Calculated properties

* TaMo2ReSe8 in Pmm2, neutral Mo vacancy (site 1 of 2), 24-atom cell: DFT-HSE06 (remark: doubtful) total spin moment per cell 0.089 μB
* AsPd<sub>3</sub>Se in C2/m: DFT-r2SCAN DOS within ~0.2 eV of E<sub>F</sub> 0.556 states/eV per atom
* D019 Ir<sub>3</sub>Mo, Ir-site Ag, 1 in 18: DFT (LDA) DOS within ~0.4 eV of E<sub>F</sub> 0.678 states/eV per atom
* P<sub>5</sub>Y in P2<sub>1</sub>/m, Y-site Sr, 1 in 6: r2SCAN+SOC substitution energy E<sub>sub</sub> 1.33 eV
* MnRh<sub>3</sub>Sc<sub>2</sub>(100) in Cmmm, 4.4 Å film: DFT-HSE06 DOS within ~0.2 eV of E<sub>F</sub> 0.347 states/eV per atom, spin polarization P close to the Fermi level -23.31 %, max. atomic spin moment m<sub>s</sub> 4.459 μB
* PbS<sub>2</sub>Sn in Pmmm, S-site Sb (next to 2 Pb and 4 Sn), 1 in 12: DFT-PBEsol theoretical HOMO-LUMO gap 0.000 eV
* Mo<sub>3</sub>NbW<sub>2</sub>(010) in Cmmm, 9.5 Å film: DFT-HSE06 (remark: doubtful: it includes the strain energy of another functional's geometry) γ<sub>surf</sub> 4.46 J/m^2
* Cd<sub>2</sub>OSe(110) in I-42d, 3.9 Å film: DFT-PBEsol EA 4.09 eV
* ZrRhCuSi2 in I-4m2, (100) surface, 7.5 Å film: HISS theoretical band-gap energy 0.00 eV
* As<sub>4</sub>Ba<sub>6</sub>BiSb in P31m: DFT-HSE06 theoretical band-gap energy 0.74 eV
* Bi<sub>3</sub>S<sub>2</sub>Sb<sub>3</sub>Te<sub>7</sub> in P1, free-standing 2D crystal, 1 layer: HSE06+D3 (remark: doubtful) EA 4.09 eV
* BGe<sub>3</sub>V<sub>5</sub> in P6<sub>3</sub>/mcm: DFT-HSE06 DOS within ~0.4 eV of E<sub>F</sub> 0.469 states/eV per atom
* SrCaU2O8 in P2/m, N substituting for O (site 2 of 4), 1 in 16: PBEsol+U total spin moment per cell 1 μB, max. atomic spin moment m<sub>s</sub> 0.605 μB
* HfMoPdTi(110) in P4mm, 9.1 Å film: PET-OMAD-S (machine-learned potential) γ<sub>surf</sub> 1.99 J/m^2
* FeIr<sub>5</sub>(010) in Cm, 4.1 Å film: DFT-r2SCAN work function Φ 4.88 eV
* As<sub>2</sub>Si<sub>2</sub>TaV in P4mm, vanadium-site Cr, 1 in 4: SCAN+rVV10 DOS within ~0.4 eV of E<sub>F</sub> 0.270 states/eV per atom, spin polarization P close to the Fermi level 10.38 %, total spin moment per cell 1.407 μB, max. atomic spin moment m<sub>s</sub> 1.770 μB
* Nb3Ru4Al in P4/mmm, (110) surface, 4.3 Å film: DFT-PBEsol γ<sub>surf</sub> 2.32 J/m^2
* AgC<sub>4</sub>N<sub>3</sub> in Ima2, Ag-site Br, 1 in 4: revTPSS (remark: doubtful: it includes the strain energy of another functional's geometry) substitution energy E<sub>sub</sub> 0.94 eV
* AlPd<sub>2</sub>(100) in Pnma, 8.1 Å film: DFT-r2SCAN γ<sub>surf</sub> 1.74 J/m^2
* Eu<sub>2</sub>H<sub>6</sub>Ru(110) in Fm-3m, 5.2 Å film: DFT-PBEsol net spin moment 1.56 Bohr magnetons per atom
* IrSn<sub>2</sub> in Fm-3m: optB88-vdW DOS within ~0.4 eV of E<sub>F</sub> 0.456 states/eV per atom
* AgAs<sub>2</sub>In<sub>3</sub>S<sub>2</sub> in P-4m2, As-site P, 1 in 8: vdW-DF-C09 (remark: doubtful: it includes the strain energy of another functional's geometry) substitution energy E<sub>sub</sub> 0.02 eV
* BrO<sub>4</sub>Tl(001) in Pnma, 11.4 Å film: DFT-r2SCAN γ<sub>surf</sub> 0.12 J/m^2
* GeHfO<sub>4</sub> in P-42<sub>1</sub>m, Ge-site Sb, 1 in 4: TASK theoretical largest spacing between adjacent energy levels near the Fermi level 2.725 eV, theoretical HOMO-LUMO gap 0.000 eV